{"formula": "Cs2Au2SnS4", "sg": "C2/c", "case": "Bi substituting for Sn, 1 in 4", "xc": "DFT (LDA)", "remark": "doubtful: the moment doesn't fit the electron count, so bands are partly filled on this k-mesh", "net spin moment of the cell [μB]": 0.887, "largest spin moment on one atom [μB]": 0.101}
{"formula": "WSnS2Te2", "sg": "No. 1", "case": "Se incorporated on the S sublattice (SeS) (site 1 of 4), 1/8 substitution", "xc": "rVV10", "substitution energy [eV]": 0.45}
{"formula": "ScZr5Zn4 (110) surface", "sg": "No. 123", "case": "4.6 Å thick", "xc": "DFT-PBEsol", "work function [eV]": 4.03}
{"formula": "Pt2Ge", "sg": "No. 157", "xc": "DFT-HSE06", "density of states within about 0.4 eV of the Fermi level [states/eV per atom]": 0.180}